Calculated properties

compound  system  method  remark  E_B(F 1s) (adsorbate-free surface E_vac = 0, calibrated to one experimental line) [eV]
hydroxylated (001) surface of monoclinic HfO₂ with 7.6 bridging OH groups per nm²  F atom (bonded to Si; F-Si 1.64 Å) of intact adsorbed SiF4, at a coverage of 0.95/nm²  PBEsol ΔSCF on r²SCAN+rVV10 geometries  its lab check passed, but had no case like this  690.62